DFT results

When BaPt5 [P6/mmm] is calculated with HSE06 hybrid DFT, the ΔHf is -0.54 eV atom⁻¹.
When Cd2Ge2As3P [C2] is calculated with evGW0, the computed band gap Eg is 0.73 eV.
When the (100) surface of CaIn2O4 [Fd-3m] (another cut) is calculated with r2SCAN meta-GGA (remark: may be polar), the surface energy per unit area is 1.61 J/m2.
We ran r2SCAN meta-GGA on the BaRhHf7O16(1-20) surface [P1] and found that its surface energy per unit area is 1.12 J/m2.
We ran HSE06 hybrid DFT on Ti2Ge [P-62m] and found that its computed band gap Eg is 0.00 eV.
When the Ni2CuB(10-1) surface [C2/m] (no spin) is calculated with RPBE, the surface energy per unit area is 1.67 J/m2.
We ran r2SCAN meta-GGA on Ti2Sn3 [Cmce] and found that its density is 7.17 g/cc, its energy above the convex hull of competing phases is -12 meV/atom, its crystal binding energy relative to isolated atoms is 4.13 eV atom⁻¹ and its density of states at the Fermi level is 0.39 per eV per atom.
When the ZrTa2C2(001) surface [Immm] is calculated with r2SCAN+rVV10, the vacuum work function is 2.67 eV.